DFT results

Task: estimate the DFT-r2SCAN result for FeIr6Rh5 (Immm, orthorhombic).
Answer: volume 13.8 Å³ per atom

Q: What does r²SCAN+U give for LaO5Ti2 (Pmmn, orthorhombic)?
A: The mean Bader basin volume (La) is 18.1 Å³, the mean Bader basin volume (Ti) is 8.2 Å³ and the mean Bader basin volume (O) is 14.7 Å³.

Q: What does r²SCAN+rVV10 give for SrLa5Sb6 (C2/m)?
A: The formation energy is -1.42 eV per atom.

Q: What does DFT-r2SCAN give for Y6Ir5 (Immm)?
A: The states at the Fermi level per eV per atom of its element (Y 4d) is 0.40 and the states at the Fermi level per eV per atom of its element (Ir 5d) is 0.21.

Task: estimate the DFT-r2SCAN result for MnPt2Si (Cmcm, orthorhombic).
Answer: sizes of spin moments (with spin-orbit coupling, Mn) 4.08 μB and net spin moment (with spin-orbit coupling) 4.20 μB per formula unit

Task: estimate the DFT-r2SCAN result for Cu2Mg2P4Sr3 (P-3m1, trigonal).
Answer: bulk modulus 65 GPa

Task: estimate the r²SCAN+rVV10 result for PbS (P6_3mc, hexagonal).
Answer: computed least direct gap 0.98 eV and computed band gap with spin-orbit coupling 0.26 eV
In experiments on PbS (phase not stated), the band gap is 0.41 eV (bulk crystal). In experiments on PbS (rocksalt, Fm-3m), the smallest direct gap is 0.41 eV (300 K).

Task: estimate the DFT-r2SCAN result for Cu3Nb2O8 (P-1, triclinic).
Answer: hole mass (at 28° from the normal to the bc plane) 3.4 m_e, hole mass (at 42° from b) 7.9 m_e and hole mass (at 49° from the normal to the ab plane) 44 m_e